In3Ga3Sb2As4 (space group Cm) by PET-OMat-S (machine-learned potential) => V/N 29 Å³/atom